Simulation summary

With harmonic transition-state theory on RPBE//rev-vdW-DF2, we obtain for the reaction Ni(tmeda)Cl* + Al(CH3)2Cl2* → Ni(tmeda)(CH3)Cl* + Al(CH3)Cl2* on Al-terminated Ni2Al3(10-11) (tmeda: tetramethylethylenediamine) (remark: the barrier may be far too high, as the path may not begin at the reactant's lowest pose; further bonds break past the saddle) a log10 of the forward rate constant in s⁻¹ (200 °C, per site at unit coverages) of -11.7, a log10 of the forward rate constant in s⁻¹ (300 °C, per site at unit coverages) of -7.6 and a log10 of the forward rate constant in s⁻¹ (400 °C, per site at unit coverages) of -4.7.

With r2SCAN meta-GGA, we obtain for Pt at the Mo(110)/α-quartz SiO2(0001) coincidence interface with O-terminated SiO2 (areal solute density 1/1.19 nm⁻², commensurate 17:6 surface cells, θ = 4.7°, ε(SiO2) = -0.9%, -4.3%) (remark: not checked against measurements; an idealized interface, with no sites tried inside the SiO2; the partner has distorted) a segregation energy from a substitutional site in bulk Mo (negative if bound) (most stable site) of -1.34 eV.

Calculations on the copper interstitial neighboring magnesium substituting for hafnium in monoclinic HfO2 (charge +2, spin 1/2, about C1 symmetry, nucleus: O with 3 Hf at 2.05 to 2.14 Å, 2.64 Å from the atom with the most spin) with PBEsol on HSE06 geometries yield an isotropic ¹⁷O hyperfine coupling a of -8.86 MHz, an axial ¹⁷O hyperfine coupling b (A∥ = a + 2b) of -20.2 MHz, a quadrupole coupling eQVzz/h of ¹⁷O of -1.98 MHz and a net spin on the atom (in its Voronoi cell) of 0.129 electrons.

With HSE06 hybrid DFT, we obtain for N on O's site in HfSiO4 [I41/amd] (net spin 1 μB at charge +4 and 2 μB at charge +3) (remark: it has rearranged away from the named sites; the same atoms are lower as another defect; one charge is never the lowest (negative U); the spin is unsure; one vibration describes it poorly; such barriers missed their lab check, and real ones can be far lower) a classical capture barrier from the configuration-coordinate curves (hole capture at charge +3) of 0.83 eV.